Relaxed structures from a DFT study of Al(CH3CH(CH2)CH3)2(hfac) adsorbed on Al/Cu-terminated η2-CuAl(001) (axes b < c < a)

They can include metastable forms and reference structures, such as a clean host or a free molecule. Learned potentials proposed many of the starting structures, and made any amorphous part.

A slab (Al73C13Cu66F6H19O2), relaxed in rev-vdW-DF2 with the first 96 atoms held:
179
Lattice="12.7364 0 0 -3.9308 11.6078 0 0 0 32.5" pbc="T T F"
Al 2.988 1.012 6
Al 9.356 1.012 6
Cu 0.957 2.48 6.026
Cu 7.325 2.48 6.026
Al 1.677 4.881 6
Al 8.045 4.881 6
Cu -0.354 6.35 6.026
Cu 6.015 6.35 6.026
Al 0.367 8.75 6
Al 6.735 8.75 6
Cu -1.664 10.219 6.026
Cu 4.704 10.219 6.026
Al 0.236 0.08 6.053
Al 6.604 0.08 6.053
Al -1.074 3.949 6.053
Al 5.294 3.949 6.053
Al -2.385 7.819 6.053
Al 3.984 7.819 6.053
Cu 3.058 3.192 7.314
Cu 9.426 3.192 7.314
Cu 1.748 7.061 7.314
Cu 8.116 7.061 7.314
Cu 0.438 10.931 7.314
Cu 6.806 10.931 7.314
Cu 5.284 1.789 7.399
Cu 11.652 1.789 7.399
Cu 3.973 5.659 7.399
Cu 10.341 5.659 7.399
Cu 2.663 9.528 7.399
Cu 9.031 9.528 7.399
Al 0.909 2.464 8.638
Al 7.277 2.464 8.638
Al -0.401 6.334 8.638
Al 5.967 6.334 8.638
Al -1.711 10.203 8.638
Al 4.657 10.203 8.638
Al 3.487 1.181 8.86
Al 9.855 1.181 8.86
Al 2.177 5.05 8.86
Al 8.545 5.05 8.86
Al 0.866 8.919 8.86
Al 7.235 8.919 8.86
Al 4.754 3.767 9.083
Al 11.123 3.767 9.083
Al 3.444 7.636 9.083
Al 9.812 7.636 9.083
Al 2.134 11.505 9.083
Al 8.502 11.505 9.083
Cu 1.69 0.572 10.321
Cu 8.059 0.572 10.321
Cu 0.38 4.442 10.321
Cu 6.748 4.442 10.321
Cu -0.93 8.311 10.321
Cu 5.438 8.311 10.321
Cu 2.605 3.039 10.406
Cu 8.974 3.039 10.406
Cu 1.295 6.908 10.406
Cu 7.663 6.908 10.406
Cu -0.015 10.777 10.406
Cu 6.353 10.777 10.406
Al 3.986 1.35 11.72
Al 10.354 1.35 11.72
Al 0.37 2.282 11.668
Al 6.738 2.282 11.668
Cu 4.707 3.75 11.694
Cu 11.075 3.75 11.694
Al 2.676 5.219 11.72
Al 9.044 5.219 11.72
Al -0.941 6.151 11.668
Al 5.427 6.151 11.668
Cu 3.397 7.62 11.694
Cu 9.765 7.62 11.694
Al 1.366 9.088 11.72
Al 7.734 9.088 11.72
Al -2.251 10.02 11.668
Al 4.117 10.02 11.668
Cu 2.086 11.489 11.694
Cu 8.455 11.489 11.694
Cu 1.75 0.593 12.982
Cu 8.119 0.593 12.982
Cu 0.44 4.462 12.982
Cu 6.808 4.462 12.982
Cu -0.87 8.331 12.982
Cu 5.498 8.331 12.982
Cu 2.666 3.059 13.067
Cu 9.034 3.059 13.067
Cu 1.355 6.928 13.067
Cu 7.723 6.928 13.067
Cu 0.045 10.798 13.067
Cu 6.413 10.798 13.067
Al 4.659 3.734 14.305
Al 11.028 3.734 14.305
Al 3.349 7.604 14.305
Al 9.717 7.604 14.305
Al 2.039 11.473 14.305
Al 8.407 11.473 14.305
Al 7.22 2.44 14.548
Al -0.46 6.301 14.535
Al 5.914 6.316 14.546
Al -1.791 10.163 14.51
Al 4.604 10.184 14.546
Al 0.854 2.463 14.56
Al 2.121 5.055 14.746
Al 3.434 1.14 14.824
Al 9.815 1.167 14.754
Al 8.483 5.03 14.766
Al 0.804 8.898 14.772
Al 7.187 8.906 14.755
Cu 1.259 0.449 16.083
Cu 5.444 1.835 16.086
Cu 11.836 1.81 16.115
Cu 4.131 5.726 16.066
Cu 10.501 5.693 16.074
Cu -1.392 8.141 16.127
Cu 2.816 9.576 16.068
Cu 9.177 9.628 16.098
Cu 7.608 0.403 16.162
Cu -0.082 4.263 16.163
Cu 6.277 4.279 16.176
Cu 4.977 8.164 16.166
Al 3.957 3.504 17.104
Al 9.05 7.378 17.106
Al 10.389 3.499 17.207
Cu 2.016 5.002 17.237
Al 2.678 7.385 17.155
Al 1.374 11.238 17.154
Cu 9.737 1.101 17.25
Al 7.73 2.595 17.304
Cu 8.39 4.99 17.277
Al 0.021 6.47 17.302
Al 6.395 6.484 17.316
Cu 0.69 8.873 17.289
Cu 7.098 8.886 17.253
Al -1.339 10.326 17.274
Al 5.154 10.365 17.299
Cu 3.335 1.119 17.401
Al 1.304 2.614 17.468
Al 7.921 11.302 17.511
H -1.098 3.64 18.967
O 1.334 2.14 19.302
O 8.618 11.558 19.291
C 2.51 1.279 19.375
H 10.258 2.709 19.685
C -2.951 10.892 19.662
H 10.31 5.767 19.848
F -2.309 8.583 19.775
C -1.738 11.52 19.763
F 3.939 3.15 19.881
C 11.269 3.11 19.884
F 8.336 9.089 20.206
H -0.922 10.94 20.204
Al -0.184 1.63 20.268
C 3.517 1.919 20.31
H 0.129 5.366 20.268
C -3.134 9.536 20.314
F 4.622 1.144 20.454
H 9.123 4.722 20.661
C 10.109 5.2 20.773
C 11.209 4.162 21.014
C -0.17 4.846 21.196
H 9.972 0.878 21.322
H 0.633 4.131 21.44
F 3.019 2.135 21.564
H 10.049 5.923 21.602
F -2.825 9.559 21.643
H 10.966 3.629 21.952
H -0.205 5.595 22.002
H 7.706 10.813 22.095
C -0.048 1.099 22.161
H 0.93 0.645 22.392
C 10.168 0.723 22.397
C 11.568 0.155 22.654
H 9.389 0.042 22.773
H -0.081 2.025 22.77
H 10.035 1.692 22.906
C 7.812 11.431 24.139
H 8.799 10.985 24.33
H 7.043 10.725 24.491
H 11.666 0.739 24.749

A slab (Al73C13Cu66F6H19O2), relaxed in rev-vdW-DF2 with the first 96 atoms held:
179
Lattice="12.7364 0 0 -3.9308 11.6078 0 0 0 32.5" pbc="T T F"
Al 2.988 1.012 6
Al 9.356 1.012 6
Cu 0.957 2.48 6.026
Cu 7.325 2.48 6.026
Al 1.677 4.881 6
Al 8.045 4.881 6
Cu -0.354 6.35 6.026
Cu 6.015 6.35 6.026
Al 0.367 8.75 6
Al 6.735 8.75 6
Cu -1.664 10.219 6.026
Cu 4.704 10.219 6.026
Al 0.236 0.08 6.053
Al 6.604 0.08 6.053
Al -1.074 3.949 6.053
Al 5.294 3.949 6.053
Al -2.385 7.819 6.053
Al 3.984 7.819 6.053
Cu 3.058 3.192 7.314
Cu 9.426 3.192 7.314
Cu 1.748 7.061 7.314
Cu 8.116 7.061 7.314
Cu 0.438 10.931 7.314
Cu 6.806 10.931 7.314
Cu 5.284 1.789 7.399
Cu 11.652 1.789 7.399
Cu 3.973 5.659 7.399
Cu 10.341 5.659 7.399
Cu 2.663 9.528 7.399
Cu 9.031 9.528 7.399
Al 0.909 2.464 8.638
Al 7.277 2.464 8.638
Al -0.401 6.334 8.638
Al 5.967 6.334 8.638
Al -1.711 10.203 8.638
Al 4.657 10.203 8.638
Al 3.487 1.181 8.86
Al 9.855 1.181 8.86
Al 2.177 5.05 8.86
Al 8.545 5.05 8.86
Al 0.866 8.919 8.86
Al 7.235 8.919 8.86
Al 4.754 3.767 9.083
Al 11.123 3.767 9.083
Al 3.444 7.636 9.083
Al 9.812 7.636 9.083
Al 2.134 11.505 9.083
Al 8.502 11.505 9.083
Cu 1.69 0.572 10.321
Cu 8.059 0.572 10.321
Cu 0.38 4.442 10.321
Cu 6.748 4.442 10.321
Cu -0.93 8.311 10.321
Cu 5.438 8.311 10.321
Cu 2.605 3.039 10.406
Cu 8.974 3.039 10.406
Cu 1.295 6.908 10.406
Cu 7.663 6.908 10.406
Cu -0.015 10.777 10.406
Cu 6.353 10.777 10.406
Al 3.986 1.35 11.72
Al 10.354 1.35 11.72
Al 0.37 2.282 11.668
Al 6.738 2.282 11.668
Cu 4.707 3.75 11.694
Cu 11.075 3.75 11.694
Al 2.676 5.219 11.72
Al 9.044 5.219 11.72
Al -0.941 6.151 11.668
Al 5.427 6.151 11.668
Cu 3.397 7.62 11.694
Cu 9.765 7.62 11.694
Al 1.366 9.088 11.72
Al 7.734 9.088 11.72
Al -2.251 10.02 11.668
Al 4.117 10.02 11.668
Cu 2.086 11.489 11.694
Cu 8.455 11.489 11.694
Cu 1.75 0.593 12.982
Cu 8.119 0.593 12.982
Cu 0.44 4.462 12.982
Cu 6.808 4.462 12.982
Cu -0.87 8.331 12.982
Cu 5.498 8.331 12.982
Cu 2.666 3.059 13.067
Cu 9.034 3.059 13.067
Cu 1.355 6.928 13.067
Cu 7.723 6.928 13.067
Cu 0.045 10.798 13.067
Cu 6.413 10.798 13.067
Al 4.659 3.734 14.305
Al 11.028 3.734 14.305
Al 3.349 7.604 14.305
Al 9.717 7.604 14.305
Al 2.039 11.473 14.305
Al 8.407 11.473 14.305
Al 7.225 2.44 14.543
Al 5.906 6.315 14.549
Al 0.864 2.469 14.581
Al -0.465 6.309 14.553
Al -1.73 10.19 14.593
Al 4.603 10.182 14.554
Al 3.466 1.176 14.707
Al 7.174 8.903 14.742
Al 9.817 1.163 14.759
Al 8.483 5.033 14.763
Al 2.111 5.052 14.759
Al 0.812 8.871 14.774
Cu 9.154 9.609 16.035
Cu 1.259 0.453 16.076
Cu 5.458 1.835 16.069
Cu 11.838 1.795 16.124
Cu 4.117 5.718 16.079
Cu 10.498 5.69 16.081
Cu 2.798 9.581 16.076
Cu 7.607 0.392 16.162
Cu -0.087 4.241 16.204
Cu 6.27 4.276 16.173
Cu -1.433 8.174 16.187
Cu 4.953 8.153 16.173
Al 3.939 3.488 17.104
Al 2.633 7.389 17.144
Al 9.036 7.379 17.106
Al 1.316 11.228 17.14
Cu 3.337 1.113 17.178
Al 10.372 3.478 17.186
Cu 7.08 8.879 17.233
Cu 9.754 1.058 17.257
Al 7.733 2.581 17.29
Cu 1.995 4.999 17.259
Cu 8.383 4.981 17.27
Al -0.011 6.477 17.32
Al 6.389 6.479 17.314
Cu 0.626 8.902 17.294
Al 5.135 10.345 17.314
Al 1.309 2.571 17.546
Al -1.546 10.349 17.53
Al 7.979 11.261 17.515
H 11.508 3.406 18.993
O 8.815 11.412 19.222
C -2.607 10.792 19.41
O 1.235 2.174 19.466
H 10.11 2.44 19.616
F 9.046 8.688 19.802
C 2.344 1.439 19.898
C 11.101 2.85 19.879
H 10 5.455 19.881
C 2.336 0.086 19.967
F 3.749 3.384 19.988
F -1.538 8.84 20.215
Al -0.301 1.403 20.267
H -0.165 5.172 20.333
C -2.718 9.527 20.251
H -0.729 11.214 20.429
H 8.858 4.327 20.648
C 3.363 2.252 20.651
C 9.814 4.854 20.789
F 4.481 1.54 20.917
C 10.966 3.873 21.029
C -0.459 4.631 21.251
H 9.772 0.758 21.359
H 0.375 3.962 21.517
H 9.7 5.552 21.633
F -2.985 9.732 21.569
F 2.857 2.683 21.84
H 10.735 3.31 21.951
H 7.515 10.611 21.955
H -0.562 5.374 22.057
C -0.239 0.889 22.167
H 0.741 0.462 22.439
C 9.98 0.491 22.409
C 7.453 11.511 22.594
H 5.277 11.38 22.722
H -0.333 1.808 22.778
H 9.852 1.402 23.017
C 7.647 11.056 24.044
H 8.631 10.585 24.181
H 6.875 10.332 24.348
H 11.52 0.312 24.727

A slab (Al73C13Cu66F6H19O2), relaxed in rev-vdW-DF2 with the first 96 atoms held:
179
Lattice="12.7364 0 0 -3.9308 11.6078 0 0 0 32.5" pbc="T T F"
Al 2.988 1.012 6
Al 9.356 1.012 6
Cu 0.957 2.48 6.026
Cu 7.325 2.48 6.026
Al 1.677 4.881 6
Al 8.045 4.881 6
Cu -0.354 6.35 6.026
Cu 6.015 6.35 6.026
Al 0.367 8.75 6
Al 6.735 8.75 6
Cu -1.664 10.219 6.026
Cu 4.704 10.219 6.026
Al 0.236 0.08 6.053
Al 6.604 0.08 6.053
Al -1.074 3.949 6.053
Al 5.294 3.949 6.053
Al -2.385 7.819 6.053
Al 3.984 7.819 6.053
Cu 3.058 3.192 7.314
Cu 9.426 3.192 7.314
Cu 1.748 7.061 7.314
Cu 8.116 7.061 7.314
Cu 0.438 10.931 7.314
Cu 6.806 10.931 7.314
Cu 5.284 1.789 7.399
Cu 11.652 1.789 7.399
Cu 3.973 5.659 7.399
Cu 10.341 5.659 7.399
Cu 2.663 9.528 7.399
Cu 9.031 9.528 7.399
Al 0.909 2.464 8.638
Al 7.277 2.464 8.638
Al -0.401 6.334 8.638
Al 5.967 6.334 8.638
Al -1.711 10.203 8.638
Al 4.657 10.203 8.638
Al 3.487 1.181 8.86
Al 9.855 1.181 8.86
Al 2.177 5.05 8.86
Al 8.545 5.05 8.86
Al 0.866 8.919 8.86
Al 7.235 8.919 8.86
Al 4.754 3.767 9.083
Al 11.123 3.767 9.083
Al 3.444 7.636 9.083
Al 9.812 7.636 9.083
Al 2.134 11.505 9.083
Al 8.502 11.505 9.083
Cu 1.69 0.572 10.321
Cu 8.059 0.572 10.321
Cu 0.38 4.442 10.321
Cu 6.748 4.442 10.321
Cu -0.93 8.311 10.321
Cu 5.438 8.311 10.321
Cu 2.605 3.039 10.406
Cu 8.974 3.039 10.406
Cu 1.295 6.908 10.406
Cu 7.663 6.908 10.406
Cu -0.015 10.777 10.406
Cu 6.353 10.777 10.406
Al 3.986 1.35 11.72
Al 10.354 1.35 11.72
Al 0.37 2.282 11.668
Al 6.738 2.282 11.668
Cu 4.707 3.75 11.694
Cu 11.075 3.75 11.694
Al 2.676 5.219 11.72
Al 9.044 5.219 11.72
Al -0.941 6.151 11.668
Al 5.427 6.151 11.668
Cu 3.397 7.62 11.694
Cu 9.765 7.62 11.694
Al 1.366 9.088 11.72
Al 7.734 9.088 11.72
Al -2.251 10.02 11.668
Al 4.117 10.02 11.668
Cu 2.086 11.489 11.694
Cu 8.455 11.489 11.694
Cu 1.75 0.593 12.982
Cu 8.119 0.593 12.982
Cu 0.44 4.462 12.982
Cu 6.808 4.462 12.982
Cu -0.87 8.331 12.982
Cu 5.498 8.331 12.982
Cu 2.666 3.059 13.067
Cu 9.034 3.059 13.067
Cu 1.355 6.928 13.067
Cu 7.723 6.928 13.067
Cu 0.045 10.798 13.067
Cu 6.413 10.798 13.067
Al 4.659 3.734 14.305
Al 11.028 3.734 14.305
Al 3.349 7.604 14.305
Al 9.717 7.604 14.305
Al 2.039 11.473 14.305
Al 8.407 11.473 14.305
Al 0.851 2.444 14.55
Al -0.459 6.306 14.539
Al -1.773 10.184 14.55
Al 7.251 2.449 14.579
Al 5.924 6.337 14.59
Al 4.598 10.177 14.551
Al 3.425 1.164 14.743
Al 8.521 5.041 14.714
Al 9.805 1.135 14.768
Al 2.138 5.031 14.778
Al 0.804 8.901 14.757
Al 7.167 8.92 14.762
Cu 5.409 1.862 16.028
Cu 11.79 1.842 16.075
Cu 6.315 4.31 16.085
Cu 10.512 5.706 16.073
Cu 2.814 9.576 16.065
Cu 9.171 9.585 16.08
Cu 1.208 0.417 16.17
Cu 7.567 0.432 16.167
Cu -0.068 4.262 16.174
Cu 4.169 5.651 16.151
Cu -1.416 8.148 16.174
Cu 4.964 8.111 16.208
Al 10.302 3.488 17.133
Al 2.689 7.362 17.124
Al 8.97 7.352 17.089
Al 1.369 11.256 17.122
Al 7.693 11.252 17.143
Cu 3.337 1.137 17.236
Cu 8.383 4.986 17.19
Cu 9.627 1.154 17.287
Al 1.407 2.614 17.301
Cu 2.085 4.945 17.29
Al 0.052 6.458 17.276
Cu 0.699 8.863 17.257
Cu 7.039 8.86 17.263
Al 5.042 10.345 17.324
Al -1.292 10.353 17.316
Al 7.476 2.592 17.495
Al 4.268 3.496 17.55
Al 6.313 6.425 17.571
H 3.219 7.803 19.209
O 5.125 3.546 19.274
C 6.465 2.977 19.401
H 2.408 5.531 19.501
O 6.252 5.971 19.47
F 5.605 0.746 19.665
C 7.42 5.279 19.828
C 7.461 3.922 19.913
F 8.75 7.286 19.868
H 0.844 7.528 20.085
C 6.411 1.702 20.229
F 7.651 1.156 20.346
H 8.367 3.481 20.333
C 3.075 5.929 20.295
C 3.024 7.467 20.269
Al 4.848 5.054 20.425
C 8.472 6.113 20.52
H 1.575 9.092 20.532
F 9.639 5.439 20.645
H 5.129 7.892 20.75
C 1.648 8 20.67
C 4.117 8.142 21.105
H 4.015 9.239 21.075
H 2.588 5.599 21.235
F 5.933 1.861 21.489
H 1.462 7.777 21.734
F 8.085 6.489 21.767
H 3.074 3.292 21.923
H 4.037 7.829 22.159
C 5.386 4.83 22.316
H 6.151 4.052 22.479
H 5.88 5.778 22.602
C 3.441 3.304 22.964
H 4.082 2.419 23.094
H 3.508 5.434 23.201
C 4.214 4.585 23.291
H 2.567 3.185 23.623
C 4.697 4.555 24.745
H 5.404 3.723 24.896
H 5.216 5.488 25.01
H 3.86 4.418 25.448

A slab (Al73C13Cu66F6H19O2), relaxed in rev-vdW-DF2 with the first 96 atoms held:
179
Lattice="12.7364 0 0 -3.9308 11.6078 0 0 0 32.5" pbc="T T F"
Al 2.988 1.012 6
Al 9.356 1.012 6
Cu 0.957 2.48 6.026
Cu 7.325 2.48 6.026
Al 1.677 4.881 6
Al 8.045 4.881 6
Cu -0.354 6.35 6.026
Cu 6.015 6.35 6.026
Al 0.367 8.75 6
Al 6.735 8.75 6
Cu -1.664 10.219 6.026
Cu 4.704 10.219 6.026
Al 0.236 0.08 6.053
Al 6.604 0.08 6.053
Al -1.074 3.949 6.053
Al 5.294 3.949 6.053
Al -2.385 7.819 6.053
Al 3.984 7.819 6.053
Cu 3.058 3.192 7.314
Cu 9.426 3.192 7.314
Cu 1.748 7.061 7.314
Cu 8.116 7.061 7.314
Cu 0.438 10.931 7.314
Cu 6.806 10.931 7.314
Cu 5.284 1.789 7.399
Cu 11.652 1.789 7.399
Cu 3.973 5.659 7.399
Cu 10.341 5.659 7.399
Cu 2.663 9.528 7.399
Cu 9.031 9.528 7.399
Al 0.909 2.464 8.638
Al 7.277 2.464 8.638
Al -0.401 6.334 8.638
Al 5.967 6.334 8.638
Al -1.711 10.203 8.638
Al 4.657 10.203 8.638
Al 3.487 1.181 8.86
Al 9.855 1.181 8.86
Al 2.177 5.05 8.86
Al 8.545 5.05 8.86
Al 0.866 8.919 8.86
Al 7.235 8.919 8.86
Al 4.754 3.767 9.083
Al 11.123 3.767 9.083
Al 3.444 7.636 9.083
Al 9.812 7.636 9.083
Al 2.134 11.505 9.083
Al 8.502 11.505 9.083
Cu 1.69 0.572 10.321
Cu 8.059 0.572 10.321
Cu 0.38 4.442 10.321
Cu 6.748 4.442 10.321
Cu -0.93 8.311 10.321
Cu 5.438 8.311 10.321
Cu 2.605 3.039 10.406
Cu 8.974 3.039 10.406
Cu 1.295 6.908 10.406
Cu 7.663 6.908 10.406
Cu -0.015 10.777 10.406
Cu 6.353 10.777 10.406
Al 3.986 1.35 11.72
Al 10.354 1.35 11.72
Al 0.37 2.282 11.668
Al 6.738 2.282 11.668
Cu 4.707 3.75 11.694
Cu 11.075 3.75 11.694
Al 2.676 5.219 11.72
Al 9.044 5.219 11.72
Al -0.941 6.151 11.668
Al 5.427 6.151 11.668
Cu 3.397 7.62 11.694
Cu 9.765 7.62 11.694
Al 1.366 9.088 11.72
Al 7.734 9.088 11.72
Al -2.251 10.02 11.668
Al 4.117 10.02 11.668
Cu 2.086 11.489 11.694
Cu 8.455 11.489 11.694
Cu 1.75 0.593 12.982
Cu 8.119 0.593 12.982
Cu 0.44 4.462 12.982
Cu 6.808 4.462 12.982
Cu -0.87 8.331 12.982
Cu 5.498 8.331 12.982
Cu 2.666 3.059 13.067
Cu 9.034 3.059 13.067
Cu 1.355 6.928 13.067
Cu 7.723 6.928 13.067
Cu 0.045 10.798 13.067
Cu 6.413 10.798 13.067
Al 4.659 3.734 14.305
Al 11.028 3.734 14.305
Al 3.349 7.604 14.305
Al 9.717 7.604 14.305
Al 2.039 11.473 14.305
Al 8.407 11.473 14.305
Al -0.459 6.306 14.539
Al -1.773 10.184 14.55
Al 0.852 2.444 14.55
Al 7.251 2.449 14.58
Al 5.923 6.337 14.59
Al 4.598 10.177 14.55
Al 3.425 1.164 14.743
Al 8.521 5.041 14.714
Al 9.805 1.135 14.768
Al 2.138 5.031 14.778
Al 0.804 8.901 14.757
Al 7.167 8.92 14.761
Cu 5.409 1.863 16.028
Cu 11.79 1.842 16.075
Cu 6.315 4.31 16.085
Cu 10.512 5.706 16.073
Cu 2.814 9.576 16.064
Cu 9.171 9.585 16.08
Cu 1.208 0.417 16.17
Cu 7.567 0.432 16.167
Cu -0.068 4.262 16.174
Cu 4.17 5.651 16.151
Cu -1.416 8.148 16.174
Cu 4.965 8.112 16.207
Al 10.302 3.488 17.133
Al 2.69 7.361 17.124
Al 8.971 7.352 17.088
Al 1.368 11.255 17.121
Al 7.693 11.253 17.144
Cu 3.337 1.137 17.236
Cu 8.383 4.986 17.191
Cu 9.627 1.154 17.287
Al 1.407 2.614 17.301
Cu 2.085 4.946 17.291
Al 0.052 6.458 17.278
Cu 0.699 8.863 17.257
Cu 7.04 8.861 17.262
Al 5.042 10.346 17.323
Al -1.292 10.352 17.316
Al 7.476 2.592 17.496
Al 4.268 3.498 17.55
Al 6.315 6.425 17.569
H 3.242 7.813 19.196
O 5.125 3.549 19.274
C 6.464 2.978 19.401
H 2.41 5.551 19.51
O 6.256 5.972 19.468
F 5.598 0.752 19.669
C 7.424 5.28 19.825
C 7.462 3.923 19.912
F 8.758 7.285 19.862
H 0.867 7.567 20.083
C 6.409 1.704 20.23
F 7.648 1.155 20.343
H 8.367 3.481 20.334
C 3.085 5.949 20.297
C 3.048 7.487 20.259
Al 4.851 5.059 20.424
C 8.476 6.114 20.518
H 1.615 9.127 20.516
F 9.641 5.438 20.647
H 5.159 7.899 20.728
C 1.679 8.036 20.661
H 4.057 9.256 21.048
C 4.151 8.159 21.085
H 2.601 5.631 21.242
F 5.938 1.865 21.492
H 1.495 7.822 21.727
F 8.087 6.495 21.762
H 3.061 3.318 21.924
H 4.072 7.854 22.142
C 5.391 4.833 22.314
H 6.153 4.053 22.475
H 5.889 5.779 22.599
C 3.436 3.319 22.962
H 4.072 2.429 23.081
H 3.522 5.447 23.21
C 4.221 4.593 23.292
H 2.567 3.202 23.627
C 4.71 4.552 24.744
H 5.412 3.714 24.887
H 5.239 5.479 25.01
H 3.876 4.418 25.45
